Formula	Space group	Theory	Lowest optical phonon at the zone centre (negative if imaginary) [cm⁻¹]
LaAg2Al2	I4/mmm	HSE06 hybrid DFT	59.98